Calculated properties

Formula	Symmetry	Case	Method	Remark	Result
In4TeSe2S	P3m1, no. 156	-	PET-MAD-S 1.6+D3(BJ) (machine-learned potential)	-	E_form -0.6 eV atom⁻¹
BaCaTi2O6	Fm-3m, no. 225	on the lattice of BaSrTi2O6	MACE-MPA-0+D3(BJ) (machine-learned potential)	-	arithmetic mean of the Voigt and Reuss shear moduli 106.0 GPa; Young's modulus (Voigt–Reuss–Hill average) 263.7 GPa; elastic modulus C11 300.8 GPa; elastic modulus C12 107.3 GPa; elastic modulus C44 112.7 GPa; Poisson's ratio from the Hill-averaged bulk and shear moduli 0.244
NbMoRuCo	Pmmm	-1% biaxial strain in the (100) plane	GGA-PBEsol	-	DOS near EF (about ±0.2 eV) 1.099 states/eV per atom; average Fermi velocity 4.459 10⁵ m/s; strain energy per atom 2.357 meV per atom; half-trace of the in-plane stress tensor (compression negative) -2.668 GPa
SrAl2HfO6	R32, no. 155	-	SevenNet-l3i5 (machine-learned potential)	-	E_form -3.0 eV atom⁻¹
HfZrSe2Te2	-	two-dimensional (2D) nanosheet, +1.2% biaxial strain in its plane	LDA	-	strain energy per atom 1.804 meV per atom; mean normal membrane stress (tension positive) 0.756 N/m
ordered In0.5Al0.5N	P-6m2, no. 187	-	GGA-PBEsol	-	me* 0.14 m_e
Sc4AlN5	I4/mmm	-	SevenNet-l3i5 (machine-learned potential)	-	elastic modulus C44 151.3 GPa; Poisson's ratio from the Hill-averaged bulk and shear moduli 0.226; polycrystalline longitudinal sound velocity 9.697 km/s; polycrystalline transverse sound velocity 5.768 km/s; elastic-constant Debye temperature TD 854.9 K
Pb3HfTi2O9	Cmmm, no. 65	-	GGA-PBEsol	-	ρ 9.089 g/cc; average distance from each atom to its closest neighbor 2.090 Å; lattice constant a 5.626 Å; lattice constant b 16.87 Å; lattice parameter c 4.002 Å; avg. NN distance at the Hf site (6 neighbors) 2.045 Å
KLaZr2O6	P4/mmm, no. 123	-	GGA-PBE	-	me* 0.58 m_e
SrVBi2	I4/mmm, no. 139	-	GGA-PBEsol	-	calculated energy band gap 0.0 eV
SiGe2N4	I-42d, no. 122	-1.5% biaxial strain in the (001) plane	GGA-PBEsol	-	static k value 11
cubic LaAlO3	Pm-3m, no. 221	-	r²SCAN+D3(BJ)	doubtful	orientationally averaged effective hole mass (harmonic average) 0.908 m_e